Computed values

* Hf₁₁N₁₂ (P1̄), dilute-limit C incorporation: r2SCAN meta-GGA heat of solution of carbon on the nitrogen sublattice -0.45 eV, enthalpy of solution of C substituting for N at the solubility limit -0.09 eV, C_N defect relaxation volume ΔV_rel 2.2 Å^3